DFT results

| Crystal | Space group | System | Functional | Remark | Result |
|---|---|---|---|---|---|
| NiSeO3 | Pnma | (001) in-plane biaxial strain of -4.5%, no out-of-plane cell relaxation | r2SCAN meta-GGA | not the ground state; doubtful | CBM effective mass 2.14 m_e |
| Al2Se5 | C2/m | under an applied pressure of 1.5 GPa | TASK | - | theoretical band gap 1.97 eV |
| Pt2Sn3 | R-3c | - | DFT (PBEsol) | - | relative energy E_rel (reference: P63/mmc structure) 68.43 meV per atom |
| C4H10N4Se2 | P21/c | - | HSE06+D3 | - | CBM effective mass 0.99 m_e |
| NaLiCuF6 | P-31c | - | N12 | - | DOS near EF (about ±0.4 eV) 0.347 states/eV per atom; spin polarization near the Fermi level 80.37 %; maximum local spin moment 0.437 μ_B |
| NaFeAlH6 | P312 | (0001) biaxial strain, ε = +1.5% | r2SCAN meta-GGA | - | theoretical lowest direct bandgap 1.616 eV |
| Nb2TaVSn4Sb4 | I4mm | - | PET-OMat-S (machine-learned potential) | - | K0 100 GPa |
| Ag3TaSeTe3 | R3m | - | MVS | - | CBM effective mass 0.46 m_e |
| Zn2Hg2SSe2Te | Amm2 | at the lattice parameters of Zn2Cd2SSe2Te | HSE06 hybrid DFT | - | average nearest-neighbor distance 2.502 Å; mean Hg-site bond distance (CN = 4) 2.671 Å |
| Sc6Ni2Ru3 | Immm | - | DFT (PBEsol) | - | DOS near EF (about ±0.4 eV) 0.538 states/eV per atom; Voigt–Reuss–Hill shear modulus 47.02 GPa; isotropic Young's modulus in the Voigt–Reuss–Hill (VRH) scheme 125.1 GPa; Poisson's ratio νH in the Hill approximation 0.330; longitudinal wave velocity of the polycrystalline aggregate 5.474 km/s; transverse wave speed cT in a polycrystalline solid 2.758 km/s |
| Fe6Si | R-3m | - | PBEsol+DMFT | - | theoretical band gap 0.00 eV |
| LaZnGe | P63/mmc | - | optB88-vdW | - | average volume per atom 23.4 Å³ per atom |